clean monoclinic ZrO2(-111) slab, I atom (in I3Ti; bonded to Ti, and to Zr of the surface) of reacted TiI4 (split into I3Ti (on O and Zr) and I (on Zr)), adsorbate coverage of 0.75 per nm² by HSE06 ΔSCF on r2SCAN+rVV10 geometries (remark: its lab check passed, but had no case like this; other products may be lower) → E_B(I 3d5/2) (adsorbate-free surface E_vac = 0, calibrated to one experimental line) 624.65 eV
α-quartz O2Si, Al-on-Si substitution adjacent to a Sn-on-Si substitution (Al_Si–Sn_Si), spin magnetic moments of 2 and 1 μB in charge states +1 and 0, respectively, metastable in charge state 0 by r2SCAN meta-GGA (remark: one charge would lose its carrier to a band; depends on the cell's size; such values missed their lab check) → effective vibrational quantum ħΩ at charge +1 along the generalized coordinate Q between charge states +1 and 0 14 meV, lattice relaxation energy in charge state 0, starting from the relaxed structure of charge state +1 0.44 eV, Huang–Rhys factor on the q = 0 potential energy surface, starting from the q = +1 structure 9.7, effective vibrational quantum ħΩ at charge 0 along the generalized coordinate Q between charge states +1 and 0 16 meV, PL FWHM (0 K, electron capture, initial charge +1) 0.49 eV
amorphous In-Ga oxide (In:Ga = 2:1), O atom (of a hydroxyl; neighbours In at 2.09 Å (which has 4 O), In at 2.35 Å (7 O), In at 2.53 Å (6 O); H at 0.974 Å; 0.97 Å from the defect) at interstitial H (charge -1; as a hydroxyl; nearest metals Ga at 2.3 Å, In at 2.4 Å, In at 2.5 Å, In at 2.7 Å and In at 2.8 Å) by r2SCAN meta-GGA (remark: not checked against measurements; a learned potential made the glass; it may ionize in a larger cell; metals trap two of the electrons, and in HSE06 such forms are almost never as stable as charge +1; without the cell's charged background, about 0.2 eV higher per unit of positive charge; with the core hole its sign may differ) → ΔE_B(O 1s, initial state) with respect to the pristine-film O average 0.58 eV, O 1s binding energy shift in the initial-state approximation, relative to the same atom without the defect 0.19 eV
bare RuO2(110), etch step *OH + *OH → *O + H2O(g) (H2O forming from OH and a neighbouring OH; once the site has reacted with 2 HF), 1.18 nm² cell by transition-state theory on r2SCAN+rVV10 (remark: not checked against measurements; r2SCAN+rVV10's magnetism here may be an artefact; the initial surface may have a lower form; the products lie above the transition state) → log10(k [s⁻¹]) of the activated step at 25 °C -22.0, log10(k [s⁻¹]) of the activated step at 250 °C -6.7, log10(k [s⁻¹]) of the activated step at 600 °C 1.5
surface reaction CHCCCHCO_ads → CHCCCH_ads + CO_ads over Ir(100) by harmonic transition-state theory on r2SCAN+rVV10//rev-vdW-DF2 (remark: the same calculation in rev-vdW-DF2 missed its lab check on barriers) → log10 of the forward rate coefficient in s⁻¹ at 200 °C 10.0, log10 of the forward rate coefficient in s⁻¹ at 300 °C 10.6, log10 of the forward rate coefficient in s⁻¹ at 400 °C 11.0, lg(k_rev/s⁻¹) at 300 °C, site-normalised, unit coverages -2.4
gaseous GeMeI3, name: triiodo(methyl)germane by G0W0@ωB97X-D3(BJ)//ωB97X-D3(BJ) (remark: not checked against measurements) → binding energy of occupied level 9, counted from the highest, with levels of like energy grouped 21.2 eV, binding energy of occupied level 10, counted from the highest, with levels of like energy grouped 22.3 eV, binding energy of occupied level 11, counted from the highest, with levels of like energy grouped 23.3 eV
amorphous oxide of In and Zn in the atomic ratio 1:5, hydroxyl's O at interstitial H (charge +1) by r2SCAN with a full core hole (remark: such values missed their lab check; a learned potential made the glass; some sites include a lasting rearrangement of the glass) → ⟨E_onset⟩ of the O K edge (mean of 27 sites, σ_abs = 0.25 Mb, broadening 1 eV, aligned to exp. ZnO peak) 533.38 eV, photon energy at which the O K-edge absorption cross-section rises to 0.25 Mb (lowest of 27 sites, 1 eV broadening, calibrated on the experimental ZnO peak) 532.13 eV, highest O K-edge XAS onset energy among 27 sites (at a cross section of 0.25 Mb, broadened by 1 eV, aligned to the experimental ZnO peak) 533.96 eV, 1σ spread in the O K-edge onset energy across 27 sites 0.35 eV, O K-edge XANES onset at 0.25 Mb (mean of the 6 sites with 1 In and 2 Zn nearest neighbours, broadened by 1 eV, energy scale aligned to the measured ZnO peak) 533.38 eV, arithmetic mean of the oxygen K-edge onsets of the 19 sites whose bonding environment is 3 Zn (defined at 0.25 Mb, 1 eV spectral broadening, energy axis calibrated with the measured ZnO peak) 533.40 eV
one adsorbed Mn atom on a (111)-oriented Ag substrate compressed by 1.5% along both in-plane directions by r2SCAN+rVV10 → shortest interatomic distance to Ag at the equilibrium adsorption site (lowest in energy) 2.67 angstrom, adsorption height at the most stable site, measured from the clean surface's topmost atom 2.06 angstrom, QTAIM (Bader) charge at the minimum-energy site 0.56 e, adatom local spin magnetic moment, magnitude, by Hirshfeld analysis at the energetically most favorable site 5.06 Bohr magnetons, E_hcp − E_fcc 0.007 eV
Al (Fm-3m), adsorbed C* on the (111) facet, unreconstructed, B step (close-packed, triangular microfacet), vicinal (332), terrace width 13.1 Å, 1 C per 8.5 Å of step, C at the step bonded to 1 terrace, 1 step-edge and 2 step-foot Al by r2SCAN+rVV10 on rescaled PBEsol geometries (remark: not checked against measurements; sensitive to the k-mesh) → ΔE vs. lowest-energy terrace site -0.30 eV
In-Ga-Zn oxide (amorphous, 2:1:2 metal atomic ratio), O atom (bonded to 3 In and 1 Ga; 2.68 Å from the defect) at an O vacancy (charge 0; the missing O was bonded to 2 In and 2 Ga; nearest metals In at 1.9 Å, Ga at 2.1 Å, Ga at 2.2 Å, In at 2.4 Å and Zn at 2.9 Å) by HSE06 on r2SCAN geometries (remark: such values missed their lab check; a learned potential made the glass; it may ionize in a larger cell) → ¹⁷O C_Q 1.97 MHz
wurtzite GaN (P63mc), Ca on Ga's site next to Fe on Ga's site, charge -1, spin 5/2, about Cs symmetry, nucleus: Ga with 4 N at 1.94 to 1.95 Å, 3.15 Å from the atom with the most spin, mean of 2 alike by r2SCAN on HSE06 geometries (remark: the isotropic part lacks core polarization; in a test radical the isotropic part was over 25% off the all-electron value) → isotropic hyperfine parameter a(⁶⁹Ga) 7.45 MHz, b(⁶⁹Ga) (axial hf term, A∥ = a + 2b) 0.89 MHz
bixbyite In2O3 (Ia-3), W-on-In substitution adjacent to the O self-interstitial (W_In–O_i), lowest-energy configuration for each charge state by HSE06 hybrid DFT (remark: not checked against measurements) → (3+/+) level relative to the valence band maximum 1.11 eV
antiparallel bilayer of WGe2N4 sliding from AbBcBbA BaAcAaB to AbBcBbA CbBaBbC stacking, site letters run upward through the stack, cations lowercase and anions uppercase by r2SCAN+rVV10 → in-plane lattice parameter a constrained to the monolayer value 2.997 angstrom
4H-CSi (P63mc), N-on-C substitution adjacent to a vacancy on the C sublattice (N_C–V_C), hk configuration on C sites, total magnetic moment 1 μ_B for q = +2 and 0 μ_B for q = +1 by HISS (remark: a lower electronic state was found; the pair isn't bound at some charges; the carrier changes its orbital on the way; such barriers missed their lab check, and real ones can be far lower) → classical hole trapping barrier from configuration-coordinate potential energy curves, defect charge +1 before capture 0.27 eV, Marcus hole-capture barrier, q = +1 0.16 eV
alpha-Al2O3 (R-3c), C-on-O substitution adjacent to a Zn-on-Al substitution (C_O–Zn_Al), charge -1, spin 1, about C1 symmetry, nucleus: Zn with 4 O at 1.95 to 2.16 Å and 1 C at 2.14 Å, part of the defect, 2.14 Å from the atom with the most spin by DD-PBE0 on HSE06 geometries → C_Q(⁶⁷Zn) 13.8 MHz, atomic spin population (Voronoi partitioning) 0.083 electrons
isolated manganese adatom on an unsupported 2H-WSe2 monolayer by rev-vdW-DF2 (remark: not checked against measurements) → formation energy of the neutral defect relative to α-Mn 3.54 eV